Simulation summary

1. CaLaYAg (P4mm): r²SCAN per-atom electron population of the occupied Ag(4d) states 9.8, EF-referenced center of mass of the occupied Ag 4d partial DOS -5.12 eV
2. La3Zn2Ga (Cmmm): r²SCAN per-atom electron population of the occupied Ga(4s) states 1.2, EF-referenced center of mass of the occupied Ga 4s partial DOS -5.84 eV, per-atom electron population of the occupied Ga(4p) states 2.1, EF-referenced center of mass of the occupied Ga 4p partial DOS -1.32 eV
3. Ti8GeSb2 (C2/m): r²SCAN per-atom electron population of the occupied Sb(5s) states 1.5, EF-referenced center of mass of the occupied Sb 5s partial DOS -10.67 eV, per-atom electron population of the occupied Sb(5p) states 3.7, EF-referenced center of mass of the occupied Sb 5p partial DOS -4.17 eV
4. PbBPO5 (P3121): r²SCAN per-atom electron population of the occupied Pb(6s) states 1.9, occupied Pb 6s band centre relative to the VBM -4.77 eV, per-atom electron population of the occupied Pb(6p) states 0.7, occupied Pb 6p band centre relative to the VBM -3.63 eV, per-atom electron population of the occupied B(2p) states 1.1, occupied B 2p band centre relative to the VBM -6.44 eV
5. Cs2UAs2O9 (Pmmn): r²SCAN per-atom electron population of the occupied Cs(5p) states 6.0, occupied Cs 5p band centre relative to the VBM -5.57 eV, per-atom electron population of the occupied U(6d) states 1.7, occupied U 6d band centre relative to the VBM -2.99 eV, per-atom electron population of the occupied U(5f) states 2.6, occupied U 5f band centre relative to the VBM -1.44 eV
6. La2Cu2O5 (Pbam): r²SCAN per-atom electron population of the occupied La(5d) states 1.2, occupied La 5d band centre relative to the VBM -3.68 eV, per-atom electron population of the occupied La(4f) states 0.2, occupied La 4f band centre relative to the VBM -2.61 eV, per-atom electron population of the occupied Cu(3d) states 9.2, occupied Cu 3d band centre relative to the VBM -2.64 eV
7. Cs2Li2NpTe4 (C2/m): r2SCAN+rVV10 per-atom electron population of the occupied Cs(5p) states 6.0, occupied Cs 5p band centre relative to the VBM -8.27 eV, per-atom electron population of the occupied Np(6d) states 2.3, per-atom electron population of the occupied Np(5f) states 4.0, occupied Np 5f band centre relative to the VBM -0.83 eV, per-atom electron population of the occupied Te(5s) states 1.7
8. Rb3Pu2HfTe6 (C2/m): r2SCAN+rVV10 per-atom electron population of the occupied Te(5s) states 1.7, EF-referenced center of mass of the occupied Te 5s partial DOS -11.48 eV, per-atom electron population of the occupied Te(5p) states 4.7, EF-referenced center of mass of the occupied Te 5p partial DOS -3.11 eV
9. TlNi(SO4)2 (C2/m): r2SCAN+U per-atom electron population of the occupied Tl(6s) states 1.9, EF-referenced center of mass of the occupied Tl 6s partial DOS -1.71 eV, per-atom electron population of the occupied Tl(6p) states 0.4, EF-referenced center of mass of the occupied Tl 6p partial DOS -3.85 eV, per-atom electron population of the occupied Ni(3d) states 8.1, EF-referenced center of mass of the occupied Ni 3d partial DOS -2.96 eV
10. Ba5Au2Zn5 (C2/m): r²SCAN per-atom electron population of the occupied Ba(5p) states 6.0, EF-referenced center of mass of the occupied Ba 5p partial DOS -14.21 eV, per-atom electron population of the occupied Au(5d) states 9.8, EF-referenced center of mass of the occupied Au 5d partial DOS -4.87 eV, per-atom electron population of the occupied Zn(3d) states 10, EF-referenced center of mass of the occupied Zn 3d partial DOS -7.45 eV
11. C11H17ClO2 (P-1): r2SCAN+rVV10 per-atom electron population of the occupied Cl(3p) states 5.1, occupied Cl 3p band centre relative to the VBM -3.01 eV
12. Ni2IrPd (R-3m): r²SCAN per-atom electron population of the occupied Ni(3d) states 8.7, EF-referenced center of mass of the occupied Ni 3d partial DOS -2.14 eV, per-atom electron population of the occupied Ir(5d) states 8.0, EF-referenced center of mass of the occupied Ir 5d partial DOS -3.74 eV, per-atom electron population of the occupied Pd(4d) states 9.3, EF-referenced center of mass of the occupied Pd 4d partial DOS -3.27 eV